First-principles data

[r2SCAN+rVV10] X2-Lu2SiO5 in #15, (10-1) facet: semilocal ionisation potential IP = E_vac − EV = 7.48 eV, CBM depth below vacuum (semi-local functional) = 2.49 eV
[DFT (r2SCAN)] rock salt BaS in #225, (100) facet: semilocal ionisation potential IP = E_vac − EV = 4.58 eV, CBM depth below vacuum (semi-local functional) = 2.02 eV [measured: BaS (cubic, Fm-3m): ionisation energy = 4.9 eV (298 K, photoelectric threshold), electron affinity = 0.84 eV (800 K)]